Within r²SCAN+rVV10, a free-standing (0001) film of 10 cation layers cut from wurtzite (P63mc) ZnO (2×2 cell, with 2 × (OH⁻ added on the positive face and H⁺ added on the negative face) per 36 Å² cell) (remark: not checked against measurements) is found to have a relaxation of the metal-layer spacing d_1,2 compared with the bulk crystal (first layer on the positive side of the polarization) of 0.9 %, a relaxation of the metal-layer spacing d_2,3 compared with the bulk crystal (first layer on the positive side of the polarization) of 0.0 %, a relaxation of the metal-layer spacing d_3,4 compared with the bulk crystal (first layer on the positive side of the polarization) of 0.2 %, a relaxation of the metal-layer spacing d_4,5 compared with the bulk crystal (first layer on the positive side of the polarization) of 0.2 %, a relaxation of the metal-layer spacing d_5,6 compared with the bulk crystal (first layer on the positive side of the polarization) of 0.3 % and a relaxation of the metal-layer spacing d_6,7 compared with the bulk crystal (first layer on the positive side of the polarization) of 0.2 %.
N_O-F_O in monoclinic zirconium dioxide in P2_1/c, monoclinic (charge -1, spin 1/2, on the O site with 4 Zr at a mean 2.21 Å and the O site with 3 Zr at a mean 2.09 Å, about C1 symmetry, nucleus: Zr with 6 O at 2.10 to 2.30 Å and 1 F at 2.18 Å, with the most spin) was studied in r²SCAN on HSE06 geometries (remark: hardly checked against measurements for such a metal; the orbital term is left out, and may be large; the isotropic part lacks core polarization; in a test radical the isotropic part was over 25% off the all-electron value), where its b(⁹¹Zr) (axial hf coupling, A∥ = a + 2b) equals -8.52 MHz.
An O atom (bonded to 2 In and 1 Ga; 3.88 Å from the defect) at two interstitial H from a split H2 (charge 0; as one H on metal and a hydroxyl; the metals nearest to either H are Zn at 1.7 Å, Zn at 1.7 Å, Zn at 2.3 Å, Ga at 2.4 Å and Ga at 2.6 Å) in amorphous InGaZnO4 with a low mass density of 5.53 g cm⁻³ was studied in r²SCAN (remark: such values missed their lab check; a learned potential made the glass), where its ¹⁷O quadrupolar coupling constant C_Q equals 5.82 MHz and its asymmetry parameter η of the electric field gradient tensor equals 0.19.
Within optB88-vdW//rev-vdW-DF2, Al(acac)(CH3)* → Al(acac)* + CH3* on the Ru(10-11) surface (acac: acetylacetonate) (remark: this method puts whole depositions too far uphill) is found to have a surface reaction energy ΔE, each adsorbate in its own cell of 0.13 eV.
Within RPBE//rev-vdW-DF2, an adlayer of atomic N on Al/Cu-terminated η2-CuAl(001) (axes b < c < a) (supercell area of 1.23 nm²) (remark: not checked against measurements; the surface itself rearranges; lies above a mixture of thinner and denser layers in rev-vdW-DF2) is found to have a ΔE_f per adsorbate at 2.4 nm^-2 vs. N2(g), mean of -0.17 eV, a ΔE_f per adsorbate at 4.1 nm^-2 vs. N2(g), mean of -0.22 eV and a ΔE_f per adsorbate at 6.5 nm^-2 vs. N2(g), mean of -0.31 eV.
Zr on B's site at the coherent twin boundary on (111) in BAs in F-43m (a rotation twin, charge +1) was studied in HSE06 on r²SCAN geometries (VASP) (remark: not checked against measurements; uncertain by about 0.005 eV from the potential step across the fault), where its dopant segregation energy at the site closest to the fault plane, taken from the side of the polar fault with the lower dopant energy, negative values meaning segregation is favored equals 0.215 eV and its dopant segregation energy at the most favorable site near the fault, taken from the side of the polar fault with the lower dopant energy, negative values meaning segregation is favored equals -0.075 eV.
Within r²SCAN, an O atom (bonded to 1 In, 1 Ga and 2 Zn; 3.69 Å from the defect) at interstitial H (charge +1; as a hydroxyl; nearest metals In at 2.7 Å, In at 2.8 Å, Zn at 2.9 Å, Zn at 2.9 Å and Ga at 3.1 Å) in amorphous In-Ga-Zn oxide (In:Ga:Zn = 1:1:2) (remark: not checked against measurements; a learned potential made the glass; without the cell's charged background, about 0.2 eV higher per unit of positive charge; with the core hole its sign may differ) is found to have a ΔE_B(O 1s, initial state) with respect to the pristine-film O average of -0.30 eV and an O 1s binding energy shift in the initial-state approximation, relative to the same atom without the defect of 0.00 eV.
the Ag-doped Σ7 (321)[-111] symmetric tilt grain boundary of fcc Rh (dopant on Rh site, 1.23 dopant atoms/nm²) was studied in r²SCAN + Landauer transport (remark: this method missed its lab check on pure metals' clean boundaries; may not be converged), where its RA_doped − RA_clean equals 0.008 fΩ m², its AR equals 0.511 fΩ m², its mean probability of electron backscattering at the interface equals 54.1 % and its Landauer conductance per unit area equals 1.059 ×10¹⁵ S/m².
Within DD-PBE0 on HSE06 geometries, P_Si-N_O in zircon-type hafnium silicate (charge -1, spin 1/2, about C1 symmetry, nucleus: O with 1 Si at 1.61 Å and 2 Hf at 2.18 to 2.19 Å, 2.19 Å from the atom with the most spin, the lower in isotropic coupling's size of 2 such) (remark: this charge is never the stable one) is found to have an isotropic hyperfine interaction with the oxygen-17 nucleus of 7.51 MHz, an electron–nuclear dipolar coupling constant T for ¹⁷O (A∥ = A_iso + 2T) of -1.75 MHz and a Voronoi spin population of the atom of 0.047 electrons.
a shorted capacitor of wurtzite Al0.67Sc0.33N (0001) on Ti-ended TiN(111) and under W(110) (8 cation planes thick, ordered alloy with zigzag chains of the rarer cation, rock-salt TiN and bcc W strained to fit the film, abrupt single-domain model, polarized toward the top interface, planes counted from the interface that the polarization points away from) was studied in r²SCAN+rVV10 (remark: not checked against measurements; the bottom electrode is strained by up to 5.6%), where its Bader charge averaged over the cations in cation plane 7 equals 2.22 e and its Bader charge averaged over the cations in cation plane 8 equals 2.08 e.
A Ga atom (with a share of the trapped electrons; neighbours O at 1.86, 1.88 and 2.03 Å; nearest metal Ga at 2.39 Å; 1.89 Å from the defect) at an O vacancy (charge 0; the missing O was bonded to 3 Ga; nearest metals Ga at 1.4 Å, Ga at 1.9 Å, Ga at 2.7 Å, Zn at 3.2 Å and Ga at 3.5 Å) in amorphous Ga-Zn oxide (Ga:Zn = 2:1) was studied in HSE06 on r²SCAN geometries (remark: such values missed their lab check; a learned potential made the glass; the sign means little, as η is near 1), where its ⁷¹Ga quadrupolar coupling constant C_Q equals -32.5 MHz and its asymmetry parameter η of the electric field gradient tensor equals 0.95.
B diffusion along the Σ13 (510)[001] STGB in bcc Mo was studied in r²SCAN (remark: this method missed its lab check), where its Q ∥ [001] (incl. any defect formation) equals 2.80 eV, its Q ∥ [1-50] (incl. any defect formation) equals 3.85 eV, its activation energy difference relative to bulk diffusion, along the easiest direction equals 1.52 eV and its effective boundary activation energy with segregation, Q_gb + E_seg, minus the bulk activation energy (lowest-Q direction) equals -2.44 eV.